Simulation summary

Co3Pd in P63/mmc, spins alternating (0001) planes / v2-sregTM / density of states within about 0.2 eV of the Fermi level 1.887 states/eV per atom / largest spin moment on one atom 1.624 μB
MgPb3S2Se2 in R3m / PET-MAD-S 1.6 (machine-learned potential) / volume 26 Å³/atom
Gd2BiO2 in I4/mmm, +2% biaxial strain in the (001) plane / HSE06 / theoretical band gap 0.0 eV
CuAu-type copper indium sulfide, +0.8% biaxial strain in the (001) plane / PBEsol / energy relative to the unstrained cell 0.506 meV/atom / mean in-plane stress, positive in tension 0.593 GPa
Nb7Mo in I4/mmm, No. 139 / PBEsol / density 9.021 g/cm³ / mean distance to the nearest neighbour 2.806 Å / lattice constant a 4.593 Å / lattice constant c 13.03 Å / mean distance from the Mo site to its 8 nearest neighbours 2.799 Å
SnSi4CGe4 in I-4m2, No. 119 / r²SCAN / volume 20 Å³/atom
Sr2Ag2MnO2Se2 in I4/mmm, No. 139 / HSE06 / net moment 0.5 μB/atom
C10H4Bi2S2 in P2_1/c, No. 14 / HSE06+D3(BJ) (remark: doubtful: it includes the strain energy of another functional's geometry) / energy of formation 0.4 eV/atom
Mg2Zr2Mn in I4/mmm, -3% uniaxial strain along [110] / vdW-DF / density of states within about 0.2 eV of the Fermi level 0.773 states/eV per atom
HfZrTa4Mo2C6 in Pm, No. 6, +1.5% biaxial strain in the (010) plane / r²SCAN / density of states within about 0.4 eV of the Fermi level 0.269 states/eV per atom / energy relative to the unstrained cell 9.868 meV/atom / mean in-plane stress, positive in tension 8.252 GPa
Ca2NiAu3Ga4 in P-4m2 / MACE-MPA-0 (machine-learned potential) / volume 20 Å³/atom
ZnAuAg3 in Cm, No. 8, Cm order with 56% unlike pairs / r²SCAN / density 11.65 g/cm³ / mean distance to the nearest neighbour 2.752 Å / lattice constant b 12.49 Å
InAl5PAs5 in Pmm2, No. 25 / r²SCAN / bulk modulus 75 GPa
ordered HfSe1.25S0.75 in Pm, No. 6, Pm order with 33% unlike pairs / optB86b-vdW (remark: doubtful: it includes the strain energy of another functional's geometry) / energy relative to the Pm order with 54% unlike pairs -1.699 meV/atom
Ti5Ir in P4/mmm / LDA / density of states within about 0.2 eV of the Fermi level 1.300 states/eV per atom
HgInGa4Se8 in P-42m, No. 111, -0.5% biaxial strain in the (001) plane / OFR2 / density of states within about 0.4 eV of the Fermi level 0.291 states/eV per atom
MgCdBe2Se4 in P3m1, No. 156 / SevenNet-l3i5+D3(BJ) (machine-learned potential) / volume 22 Å³/atom
CsRbCdFeH6 in P3m1, No. 156, on the lattice of CsRbMgFeH6 / r²SCAN (remark: doubtful) / mean electron mass 1.60 m_e
1T-NbS2 in P-3m1, -0.5% uniaxial strain along [0001] / GFN1-xTB (tight binding) (remark: doubtful: it relaxed to a cell whose proportions differ from the given one's by over 8%) / density of states within about 0.2 eV of the Fermi level 1.119 states/eV per atom / mean Fermi velocity 2.050 10⁵ m/s / energy relative to the unstrained cell 0.336 meV/atom / uniaxial stress, positive in tension -0.869 GPa
NiAgPd2Au2 in P3m1, on the lattice of NiAgPd2In2 / HSE06 / density of states within about 0.2 eV of the Fermi level 0.202 states/eV per atom / spin polarisation near the Fermi level -0.59 % / largest spin moment on one atom 1.025 μB
In2Ga2P3As in R3m / r2SCAN+rVV10 (remark: doubtful: it includes the strain energy of another functional's geometry) / energy of formation -0.4 eV/atom
GdO2 in C2/m, No. 12 / HISS / volume 13 Å³/atom
Hf4Pt3Ag in Pm, No. 6 / r²SCAN / mean distance from the Ag site to its 9 nearest neighbours 2.860 Å
Cr2AuSe4 in Fd-3m, No. 227 / LDA / net moment 0.7 μB/atom
FeIn2SnO6 in R3, No. 146 / r2SCAN+rVV10 (remark: doubtful: the run may have ended in a false, metastable or unconverged electronic or spin state) / density of states within about 0.2 eV of the Fermi level 0.480 states/eV per atom / spin polarisation near the Fermi level -94.69 %
HfZrS2Se2 in C2/m / r2SCAN+D3(BJ) / volume 24 Å³/atom
epsilon-Au3In, +2.25% biaxial strain in the (001) plane, other dimensions held / vdW-DF-cx / density of states within about 0.2 eV of the Fermi level 0.324 states/eV per atom
Cr3WB4 in Pc, +2.4% biaxial strain in the (001) plane / PET-OMAD-S (machine-learned potential) / energy relative to the unstrained cell 16.99 meV/atom / mean in-plane stress, positive in tension 12.44 GPa
SrNiMnGe2 in I-4m2, No. 119, -0.5% biaxial strain in the (110) plane / PBEsol / density of states within about 0.2 eV of the Fermi level 0.668 states/eV per atom / spin polarisation near the Fermi level 9.70 % / largest spin moment on one atom 2.707 μB / energy relative to the unstrained cell 0.379 meV/atom / mean in-plane stress, positive in tension -0.610 GPa
pyrochlore Bi2Sn2O7 in Fd-3m, +2% uniaxial strain along [110] / M08-SO / onset of strong absorption (10 per μm) 7.109 eV / reflectance at 589 nm 11.39 % / refractive index at 589 nm 2.019 / extinction coefficient at 589 nm 0.000 / refractive index at 193 nm 2.539 / extinction coefficient at 193 nm 0.000
V2MoO8 in Cmm2, No. 35, +1.5% uniaxial strain along [100], other dimensions held / GLLB-SC / theoretical band gap 2.2 eV
WTi2SiC4 in P3m1, No. 156 / WC / density of states within about 0.2 eV of the Fermi level 0.331 states/eV per atom